First-principles data

formula  space group  case  functional  remark  result
beta-Ga2O3  C2/m  S on O's site next to interstitial Ga, charge +3, on the Ga site with 4 O at 1.84 to 1.87 Å and the O site with 3 Ga at 1.84 to 1.94 Å  r2SCAN  such values missed their lab check, which had only other elements  Ga 2p initial-state CLS (binding-energy scale, perfect-crystal reference) of one atom at a distance of 6.4 Å from the defect centre 1.04 eV
wurtzite GaN  P6<sub>3</sub>mc, No. 186  Be<sub>Ga</sub>-As<sub>N</sub> associate, q = +1  r2SCAN  such values missed their lab check, which had only other elements  Ga 2p initial-state CLS (binding-energy scale, perfect-crystal reference) of one atom at a distance of 2.9 Å from the defect centre 0.87 eV; Ga 2p initial-state CLS (binding-energy scale, perfect-crystal reference) of one atom at a distance of 3.0 Å from the defect centre 0.52 eV; Ga 2p initial-state CLS (binding-energy scale, perfect-crystal reference) of one atom at a distance of 3.1 Å from the defect centre 0.50 eV; Ga 2p initial-state CLS (binding-energy scale, perfect-crystal reference) of one atom at a distance of 3.2 Å from the defect centre 0.25 eV; Ga 2p initial-state CLS (binding-energy scale, perfect-crystal reference) of one atom at a distance of 3.5 Å from the defect centre 0.28 eV; Ga 2p initial-state CLS (binding-energy scale, perfect-crystal reference) of one atom at a distance of 3.6 Å from the defect centre 0.20 eV